Calculated properties

According to AM05, tetragonal BiRh2Nb2Sb (P-4m2) (remark: doubtful) has a V/N of 19.9 A^3/atom.
At the HISS level, RbSnInCl6 (P312) shows a shear modulus (VRH average) of 2.63 GPa, an isotropic Young's modulus in the Voigt–Reuss–Hill (VRH) scheme of 7.41 GPa, a C11 of 24.31 GPa, a C12 of 22.31 GPa, a C13 of 9.11 GPa and a C33 of 12.00 GPa.
At the r2SCAN level, monoclinic GaAl2InP2Sb2 (Pm) shows a heat of formation of -0.37 eV atom⁻¹.
According to r²SCAN+SOC, Tl2Ga2AlAs5 (R3m) has a DOS within ~0.2 eV of EF of 0.015 states/eV per atom.